HSE06 on r2SCAN geometries gives an O atom (bonded to 2 Ga and 1 Zn at 1.84 to 1.97 Å) in InGaZnO4 (amorphous, quench rate = 3 K/ps) (defect-free, melt-quenched sample 5) (remark: such values missed their lab check; a learned potential made the glass) a quadrupole coupling C_Q of ¹⁷O of -5.13 MHz.